Calculated properties

Compound; System; Theory; Remark; log10 of the net rate per site in s⁻¹ at 150 °C, ignoring competing reactions; log10 of the net rate per site in s⁻¹ at 250 °C, ignoring competing reactions; log10 of the net rate per site in s⁻¹ at 350 °C, ignoring competing reactions
OH-terminated amorphous HfO2 (6.7 OH nm⁻²); "reaction O-H* + Hf(MeCp)2Me2 → O-Hf(MeCp)2Me* + CH4 (Hf(MeCp)2Me2 = dimethylbis(methylcyclopentadienyl)hafnium) at a full inhibitor layer of acetylacetone (enol) (bound by Hacac + OH* → C5H7O2* + H2O; 3.3 per nm²), 1.19 nm² cell, gas at 10 Pa"; transition-state theory on ωB97M-V//r2SCAN+rVV10; "not checked against measurements; from a constrained structure, not a true saddle; one patch of a glass that a learned potential made; the final products' energy is unknown; with estimated vibrations"; -38.0; -31.4; -26.9